DFT results

| formula | space group | case | method | remark | VBM depth below vacuum [eV] | measured |
|---|---|---|---|---|---|---|
| (001)-oriented delta-Y2S3 surface | P21/m, monoclinic | terminated by YS over S, from the bulk band edges | HSE | - | 5.70 | - |
| SrBi2SnS6 | R3 | (10-11) surface, ending in half a plane of S over Sn, from the bulk band edges | HSE | - | 6.30 | - |
| (001)-oriented C2H6CdO6 surface | P21/c, monoclinic | terminated by HO over a half layer of H, H and CO, from the bulk band edges | HSE | - | 8.09 | - |
| (10-1)-oriented NaPb2IO6 surface | P21/c, monoclinic | terminated by O over O and O, from the bulk band edges | r²SCAN | - | 5.97 | - |
| (100)-oriented Zn3(BO3)2 surface | P-1, triclinic | terminated by a half layer of Zn2O4 over Zn, from the bulk band edges | HSE | - | 8.29 | - |
| (100)-oriented Ca3Sn2O7 surface | Cmc21, orthorhombic | terminated by O over Ca, from the bulk band edges | HSE | - | 5.87 | - |
| (102)-oriented NbV3O10 surface | P-4m2, tetragonal | terminated by 2 O (out of VO3) over V, O (out of VO), NbO (out of NbO3) and 2 O, from the bulk band edges | HSE | - | 7.98 | - |
| In3GaP4 | P-43m | (110) surface, ending in InGaP2 over P, from the bulk band edges | HSE | - | 5.71 | - |
| (20-1)-oriented SrZn2F6 surface | C2/m, monoclinic | terminated by F over Zn, from the bulk band edges | r²SCAN | - | 8.16 | - |
| Zn3SeS2 | Cc | (010) surface, ending in Zn2SeS over Zn2S2, from the bulk band edges | HSE | - | 6.56 | - |
| Eu(ClO4)3 | P63/m | (10-10) surface, ending in half a plane of O over half a plane of O and Cl, from the bulk band edges | HSE | - | 10.61 | - |
| (010)-oriented C4H14CdCl4N2 surface | P21/c, monoclinic | terminated by Cl over H, from the bulk band edges | r²SCAN+rVV10 | - | 7.17 | - |
| (001)-oriented La3VO5(OH)3 surface | P21/m, monoclinic | terminated by 2 O over OH3, from the bulk band edges | r²SCAN+U | - | 3.64 | - |
| (001)-oriented ScAsS3 surface | Pnma, orthorhombic | terminated by S over As, from the bulk band edges | r²SCAN+rVV10 | - | 6.17 | - |
| RbNiBr3 | P63/mmc | (21-30) surface, ending in half a plane of Br over Br (out of RbBr), Rb (out of RbBr), half a plane of Br, 2 Ni, 2 Br, RbBr, RbBr, 2 Br and 2 Ni, from the bulk band edges | r²SCAN+U+rVV10 | - | 6.64 | - |
| BaCu2GeS4 | P3121 | (10-10) surface, ending in S over Ge, from the bulk band edges | HSE | - | 5.36 | - |
| (101)-oriented PrZnSbO surface | P4/nmm, tetragonal | terminated by Sb over ZnO, from the bulk band edges | HSE | 4f levels left out | 4.53 | - |
| (110)-oriented MgInGaTe4 surface | I-4, tetragonal | terminated by a half layer of MgGa over Te, from the bulk band edges | r²SCAN+rVV10 | - | 5.65 | - |
| (100)-oriented Ge2TeSe surface | Pmc21, orthorhombic | terminated by a half layer of GeTe over GeSe, from the bulk band edges | r²SCAN+rVV10 | - | 4.61 | - |
| (20-1)-oriented Sr8PtSi2O14 surface | C2, monoclinic | terminated by O over SiO, from the bulk band edges | r²SCAN | - | 5.01 | - |
| (130)-oriented BaDyCuTe3 surface | Cmcm, orthorhombic | terminated by Cu over Ba, from the bulk band edges | r²SCAN+rVV10 | 4f levels left out | 4.03 | - |
| ScSbTe3 | Pnma | (001) surface, ending in Te over Sb, from the bulk band edges | r²SCAN+rVV10 | - | 5.11 | - |
| (110)-oriented CaTaO2N surface | Pmc21, orthorhombic | terminated by O over Ta, O and Ca2ON, from the bulk band edges | HSE | - | 5.87 | - |
| 4H-ZnS | P63mc | (21-30) surface, ending in ZnS over Zn2S2, from the bulk band edges | r²SCAN | - | 6.34 | ZnS (phase not stated): ionisation energy = 7.6 eV |